r2SCAN+rVV10 predicts that MoCl5 adsorbed on a full inhibitor layer of (dimethylamino)trimethylsilane (bound by SiMe3(NMe2) → SiC3H9* + C2H6N*; 1.1 per nm²) on Ru(0001), with a quarter layer of O in hcp hollows (2×2) (1.76 nm² cell) (remark: the inhibitors move aside, over an unknown barrier) has a d_min(Cl_molecule–Ru_surface) of 2.41 Å, a d_min(Mo_molecule–Ru_surface) of 2.78 Å, a d_min(Mo_molecule–O_surface) of 2.08 Å, a precursor Mo height above the top non-hydrogen atom of the undisturbed layer of -1.3 Å and a Bader net charge of the adsorbate of -0.97 e.
transition-state theory on HSE06-D3(BJ)//r2SCAN+rVV10 predicts that bis(cyclopentadienyl)nickel adsorbed on a full inhibitor layer of (dimethylamino)trimethylsilane (bound by SiMe3(NMe2) + H* → SiC3H9* + C2H7N; 2.8 per nm²), less one molecule per cell, on amorphous SiO2 with 4.1 OH per nm² (1.45 nm² cell, gas at 10 Pa) (remark: not checked against measurements; one patch of a glass that a learned potential made; the slab has a lower form; with estimated vibrations) has a log10 of the equilibrium fractional coverage by the intact molecule at 250 °C, ignoring reactions of -5.8.
optB88-vdW//r2SCAN+rVV10 predicts that the reaction Ru(acac)2(CO)2 → Ru(acac)(CO)2* + acac* (Ru(acac)2(CO)2 = bis(acetylacetonato)dicarbonylruthenium) on clean TiN (100) facet (simulation cell cross-section 1.78 nm²) (remark: r2SCAN+rVV10 missed its lab check on barriers; from a constrained structure, not a true saddle) has a ΔE_TS (vs. separated reactants) of 0.07 eV.
r2SCAN+rVV10 gives the reaction Hf(NMe2)4 → HfC8H24N4(H)* (in which the surface's O-H bond parts, with what it took from the surface in brackets; Hf(NMe2)4 = tetrakis(dimethylamido)hafnium) at a full inhibitor layer of p-toluidine (bound by toluidine + OH* → C7H8N* + H2O; 4.2 per nm²), less one molecule per cell, on amorphous HfO₂ with 6.7 OH/nm² (simulation cell cross-section 1.19 nm²) (remark: one patch of a glass that a learned potential made) a reacting N-H distance at the transition state of 1.40 Å and a reacting O-H distance at the transition state of 1.16 Å.
transition-state theory on r2SCAN+rVV10 gives (cyclopentadienyl)tris(dimethylamido)hafnium adsorbed on a full inhibitor layer of (dimethylamino)dimethyl(octyl)silane (bound by SiMe2(nOct)(NMe2) → SiC11H26N* + CH3*; 1.3 per nm²), less one molecule per cell, on clean tungsten (110) surface (lateral cell area 1.48 nm², under 10 Pa of gas) (remark: not checked against measurements; the inhibitors move aside, over an unknown barrier; with estimated vibrations) a log10 of the equilibrium fractional coverage by the intact molecule at 250 °C, ignoring reactions of 0.0.
r2SCAN+rVV10 predicts that the reaction Ru(tmm)(CO)3 → Ru(tmm)(CO)2* + CO* (Ru(tmm)(CO)3 = tricarbonyl(trimethylenemethane)ruthenium) at a full inhibitor layer of 1,3-diisopropylimidazol-2-ylidene (bound by IiPr → IiPr*; 1.3 per nm²) on clean copper (111) surface (simulation cell cross-section 1.48 nm²) (remark: the inhibitors move aside, over an unknown barrier) has a Bader partial charge on the reacting Cu atom in the transition-state structure of 0.13 e, a Bader partial charge on the reacting Ru atom in the transition-state structure of 0.62 e and a Bader partial charge on the reacting C atom in the transition-state structure of 0.71 e.
transition-state theory on r2SCAN+rVV10 predicts that the reaction MoOF3* + H2 → MoHOF2* + HF on amorphous MoO₃ with 4.1 OH per nm² (a model of molybdenum's native oxide) on which MoOF₄ has reacted with a surface O-H* to give O-MoOF₃* and HF (lateral cell area 1.46 nm², under 10 Pa of gas) (remark: not checked against measurements; from a constrained structure, not a true saddle; one patch of a glass that a learned potential made; the precursor's own reaction is doubtful; with estimated vibrations) has a log10 of the site-normalised net rate (s⁻¹) at 150 °C, parallel reactions not considered of -12.3, a log10 of the site-normalised net rate (s⁻¹) at 250 °C, parallel reactions not considered of -9.2, a log10 of the site-normalised net rate (s⁻¹) at 350 °C, parallel reactions not considered of -7.1 and a log10 of the site-normalised net rate (s⁻¹) at 450 °C, parallel reactions not considered of -5.5.
optB88-vdW//r2SCAN+rVV10 predicts that tricarbonyl(trimethylenemethane)ruthenium adsorbed on Si(100)(2×1) saturated with one OH/H pair per dimer (all OH on one side of the row) (simulation cell cross-section 1.18 nm²) (remark: not checked against measurements) has an adsorption energy of the intact molecule, negative when bound of -0.68 eV.